Computed values

crystal & space group & case & theory & energy of Mn²⁺'s emission from r2SCAN+U [eV] \\
\hline
Cs$_{3}$Mg(PH$_{2}$)$_{2}$(PO$_{4}$) & P-1 & ion: Mn2+ & r²SCAN+U, scaled to measurement & 2.45 \\